First-principles data

Compound & Space group & Case & Method & Remark & Result \\
\hline
an isolated pair of neutral Ne and Tc atoms & - & lowest electronic state found, relative to the separate atoms & scalar-relativistic r²SCAN & not checked against measurements; r2SCAN's free Tc atom has a configuration that isn't the lowest in CCSD(T) & interaction energy (2.4 Å apart) 0.281 eV; interaction energy (2.6 Å apart) 0.140 eV; interaction energy (2.8 Å apart) 0.067 eV \\
wurtzite GaN with Zn on 12.5% of the cation sites and Si on 12.5% of the cation sites & - & stress-free, one quasi-random Ga36Zn6Si6N48 cell & GGA-PBEsol & the same calculation in r2SCAN+rVV10 missed its lab check & optical permittivity perpendicular to c 5.85; optical permittivity along c 6.07 \\
AlN (wurtzite), La content 16.7% of cation sites & - & 0 GPa, Al$_{40}$La$_8$N$_{48}$ quasirandom supercell, single configuration & LDA & not checked against measurements & lattice constant a 3.224 Å; lattice constant c 5.147 Å \\
the gas-phase dissociative ionization e⁻ + BClI → BCl + I⁺ + 2 e⁻ & - & - & CCSD(T)//ωB97X-D3(BJ) & not checked against measurements & thermochemical threshold energy at 0 K 11.95 eV \\
otherwise clean Al0.25Ga0.75N(10-10) & - & reaction CH3* + H* → CH4(g) (recombinative desorption) at two bonded surface atoms (Ga-CH3 and N-H), 1.29 nm² cell & ωB97M-V//r²SCAN+rVV10 & not checked against measurements; one random arrangement of the alloy & reaction energy (to the separated products) 1.77 eV; reaction energy (to the adsorbed products, before desorption) 1.48 eV; desorption energy of the gaseous product 0.29 eV \\
GaN(0001) with co-adsorbed H on surrounding sites & - & reaction C2H5* → H* + C2H4(g) (β-hydride elimination; the group's β H atom goes to a surface Ga atom that is two bonds from its site) at two neighbouring top atoms (Ga-C2H5 and Ga-H), θ_H = 0.75 ML, cell area 1.05 nm² & transition-state theory on ωB97M-V//r²SCAN+rVV10 & not checked against measurements; the products lie above the transition state & log10 of the rate constant of crossing the barrier in s⁻¹ (700 °C) 7.3; log10 of the rate constant of crossing the barrier in s⁻¹ (900 °C) 8.3; log10 of the rate constant of crossing the barrier in s⁻¹ (1100 °C) 9.0 \\
initially clean amorphous HfO$_2$ after adsorption of 15.1 HCl/nm² & - & lateral cell area of 1.20 nm² & r²SCAN+rVV10 & a rebuilt layer, which a real surface needn't reach; one patch of a glass that a learned potential made & mean Bader charge (added H bonded to 1 O) 0.63 e; mean H-O bond length (added H bonded to 1 O) 0.983 Å \\
LiPdGa2 & Fm-3m & r2SCAN structure & PBEsol + Boltzmann transport with a constant relaxation time & the same calculation in r2SCAN missed its lab check on Hall coefficients for a constant mean free path & ordinary weak-field Hall coefficient at 295 K (negative if electron-like) 1.18 ×10⁻¹⁰ m³/C \\
first intermediate in the aqueous oxidation of the Ge-Si bond of Ge(OSiH3)2(SiH3)-SiH3 (a cluster model of SiGe under its native oxide) by peracetic acid & - & 3 further explicit waters, etchant at 1 mol/L, multistep oxidation; at this point: adduct & B3LYP-D4/C-PCM & - & Ge-Si distance (bond to the leaving group) 2.401 Å \\
Ru(0001) (clean surface) & - & reaction RuO4 → RuO3* + O* at a full inhibitor layer of bis(dimethylamino)dimethylsilane (bound by SiMe2(NMe2)2 → SiC6H17N2* + ½ H2; 1.9 per nm²), less one molecule per cell,, lateral cell area: 1.57 nm² & r²SCAN+rVV10 & not checked against measurements; an unconfirmed saddle & transition-state energy (relative to the separated reactants) -5.75 eV; shift of the transition-state energy by the inhibitor (inhibited less uninhibited surface, each at its best site) -0.48 eV \\
gaseous AlBr2I⁺ & - & doublet, cation of: dibromoiodoaluminium & ωB97X-D3(BJ) & - & shortest Al-Br distance (center to ligand) 2.160 Å; longest Al-Br distance (center to ligand) 2.231 Å; Al-I distance 2.502 Å; Br-Al-Br angle 142 degrees; smallest Br-Al-I angle 85 degrees; largest Br-Al-I angle 133 degrees \\
bromine-modified NiSi(010) (initially bare, 0.9 adsorbed Br/nm², Pnma indexing with b as the smallest lattice constant) & - & lateral cell area of 1.13 nm² & rev-vdW-DF2//r²SCAN+rVV10 & the starting surface has a lower form & work function 5.03 eV; change in work function from the unmodified surface 0.16 eV \\
rock-salt Ga$_{0.75}$Sc$_{0.25}$N doped with 16.7 at.% Gd (cation basis) & - & 0 GPa, Ga$_{28}$Sc$_{12}$Gd$_8$N$_{48}$ quasirandom supercell, single configuration & r²SCAN & not checked against measurements & lattice constant a 4.529 Å \\
Sc-doped monoclinic ZrO$_2$ (P21/c) with 6.25% of cation sites doped, charge-compensating O vacancies on 1.56% of O sites and uncompensated O vacancies on a further 1.56% & - & 0 GPa, Zr$_{30}$Sc$_2$O$_{62}$ quasirandom supercell, single configuration & LDA & not checked against measurements & shortest edge of the pseudocubic cell 5.088 Å; middle edge of the pseudocubic cell 5.170 Å; longest edge of the pseudocubic cell 5.233 Å \\
reaction chain-C6* → CCCC* + C2* on Si-terminated PtSi(011) (axes b < a < c) & - & chain-C6: a chain of bare carbon atoms & RPBE//rev-vdW-DF2 & not checked against measurements & reaction energy (each species adsorbed separately) 1.21 eV \\
asymmetric 33.6° grain boundary (-2 -13 5)/(-3 -3 2) (Σ33) in CsCl-type IrAl & - & - & RPBE & not checked against measurements; a lower structure may exist & grain boundary energy 1.26 J/m² \\